rhombohedral Ni3In2 in R-3m; derived from the RPA on formation and cohesion (on PBEsol's orbitals); compound E_f per In atom (RPA): -0.39 eV